We ran rev-vdW-DF2 on YRhAu2 (space group I4/mmm, tetragonal) and found that its density of states N(E) averaged over approximately E_F ± 0.2 eV is 0.320 states/eV per atom and its Fermi-surface average of v_F is 4.819 10⁵ m/s.
When Ni2CuSn (space group I4/mmm, tetragonal) ((001) in-plane biaxial strain of +2%, no out-of-plane cell relaxation) is calculated with HSE06 (remark: doubtful: it relaxed to a cell whose proportions differ from the given one's by over 8%), the density of states N(E) averaged over approximately E_F ± 0.2 eV is 0.409 states/eV per atom, the Fermi-surface average of v_F is 8.191 10⁵ m/s, the energy relative to the unstrained structure is 9.859 meV/atom and the average in-plane normal stress (+ tensile, − compressive) is 5.687 GPa.
When rock-salt ScSe is calculated with rSCAN, the density of states N(E) averaged over approximately E_F ± 0.2 eV is 0.605 states/eV per atom, the Fermi-surface average of v_F is 6.637 10⁵ m/s and the energy relative to the P63/mmc phase is 35.93 meV/atom.
We ran vdW-DF-C09 on AuPdSn (space group P4/nmm, tetragonal) and found that its density of states N(E) averaged over approximately E_F ± 0.2 eV is 0.455 states/eV per atom.
We ran r2SCAN+rVV10 on AuCd2GaO4 (space group I-42m, tetragonal) and found that its density of states N(E) averaged over approximately E_F ± 0.2 eV is 0.303 states/eV per atom.
We ran HISS on Hf2IrNi3 (space group R-3m, rhombohedral) and found that its density of states N(E) averaged over approximately E_F ± 0.2 eV is 0.510 states/eV per atom.
We ran PBEsol+SOC on Mn2Fe2PdPt (space group P2/m, monoclinic) (constrained to the Mn2Fe2PdNi lattice) and found that its density of states N(E) averaged over approximately E_F ± 0.2 eV is 1.046 states/eV per atom, its maximum local spin moment is 3.150 μB and its max. abs. orbital moment on a single atom is 0.054 μB.
When Rh3Ru (space group Pm-3m, cubic) is calculated with TPSS, the density of states N(E) averaged over approximately E_F ± 0.2 eV is 1.214 states/eV per atom and the Fermi-surface average of v_F is 5.125 10⁵ m/s.
We ran vdW-DF-cx on Sn2C (space group I-4m2, tetragonal) and found that its density of states N(E) averaged over approximately E_F ± 0.2 eV is 0.383 states/eV per atom.
We ran HSE06 on TiRuAuPt (space group Pmmm, orthorhombic) (constrained to the TiRuIrPt lattice) and found that its density of states N(E) averaged over approximately E_F ± 0.2 eV is 0.478 states/eV per atom and its Fermi-surface average of v_F is 4.403 10⁵ m/s.
When NbS2 (space group R-3m) (at 1 GPa) is calculated with r2SCAN+rVV10, the density of states N(E) averaged over approximately E_F ± 0.2 eV is 0.606 states/eV per atom and the Fermi-surface average of v_F is 4.440 10⁵ m/s.
We ran HSE06 on Y3O (space group P6322) and found that its density of states N(E) averaged over approximately E_F ± 0.2 eV is 0.940 states/eV per atom.
When ordered Sn0.125Si0.875 (space group P3m1, trigonal) (under uniaxial strain of -0.8% in the [1-100] direction) is calculated with PBEsol, the density of states N(E) averaged over approximately E_F ± 0.2 eV is 0.110 states/eV per atom, the energy relative to the unstrained structure is 0.368 meV/atom and the σ (uniaxial, tension positive) is -0.782 GPa.
We ran r2SCAN on Pt2CuAl5 (space group Pm, monoclinic) and found that its density of states N(E) averaged over approximately E_F ± 0.2 eV is 0.264 states/eV per atom.
We ran optB88-vdW on Nb3VSi2C2 (space group P3m1) and found that its density of states N(E) averaged over approximately E_F ± 0.2 eV is 0.397 states/eV per atom.
When LaAu5Zn (space group I-4m2) is calculated with LDA, the density of states N(E) averaged over approximately E_F ± 0.2 eV is 0.402 states/eV per atom.